DFT results

Q: What does r2SCAN give for a 2D sheet of Ga₆Te₂SeS₃ (remark: doubtful)?
A: The E_vac − E_CBM is 4.08 eV.

Q: What does PBEsol give for Al8P6SbAs in R3m?
A: The mean atomic volume is 21.7 Å³/atom.

Q: What does PBE+D3(BJ) give for a 2D sheet of PdTiMoS₆ in Cm (number of layers: 1) (remark: doubtful)?
A: The vacuum work function is 5.64 eV.

Task: estimate the PBE result for a (101) slab of beta-BaZn₂As₂ (film thickness 7.8 Å).
Answer: E_vac − E_CBM 3.49 eV

Task: estimate the PBE result for a slab cut parallel to the (100) plane of Nb₂Mo₃ (thickness ≈ 13 Å, indexed as {211} in the underlying cubic cell, Ta substituted for the outermost Mo).
Answer: vacuum work function 3.80 eV

Q: What does r2SCAN give for Nb3W in Fm-3m?
A: The computed E_g is 0.00 eV.

Q: What does PBE+D3(BJ) give for a 2D sheet of ordered GaSe₀.₅S₀.₅ in P3m1 (3-layer-thick film) (remark: doubtful)?
A: The VBM depth below vacuum is 5.90 eV.

Task: estimate the MACE-MPA-0 (machine-learned potential) result for a neutral zirconium antisite on the iron site in C15 ZrFe₂ (in the zirconium-rich limit, using a cell of 24 atoms).
Answer: defect formation energy 1.23 eV

Task: estimate the LDA result for HfZrAl in Ima2.
Answer: density of states N(E) averaged over approximately E_F ± 0.4 eV 1.000 states/eV per atom

Q: What does PBEsol give for the (100) surface of MgZn4S5 in Imm2 (5.7 Å film)?
A: The surface energy is 0.58 J/m^2.

Task: estimate the HSE06@PBE result for ZrSnS3Se in P3m1.
Answer: computed largest energy gap near the Fermi level 1.242 eV and computed energy separation between the highest filled and lowest empty states 1.242 eV

Task: estimate the HSEsol result for a (010) slab of ordered MgSe₀.₂₅Te₀.₇₅ in Cm (film thickness 11.3 Å).
Answer: computed lowest direct bandgap 3.195 eV

Task: estimate the AM05+SOC result for silicon on the germanium site in MgY₂Ge₂ in P4/mbm (dopant: Si, 25%).
Answer: density of states N(E) averaged over approximately E_F ± 0.4 eV 0.326 states/eV per atom

Task: estimate the HSE06@PBE result for the (11-20) surface of InGaP2 in P3m1 (6.1 Å film).
Answer: VBM depth below vacuum 5.95 eV

Q: What does SCAN give for phosphorus on the nitrogen site in w-BN in P6₃mc (1 out of 24) (remark: doubtful: it includes the strain energy of another functional's geometry)?
A: The substitutional energy is 6.85 eV.

Task: estimate the PBEsol result for a neutral molybdenum antisite on the rhenium site (site 2 of 2) in Re₃MoO₁₂ in P4/mmm (32-atom supercell).
Answer: density of states N(E) averaged over approximately E_F ± 0.4 eV 0.185 states/eV per atom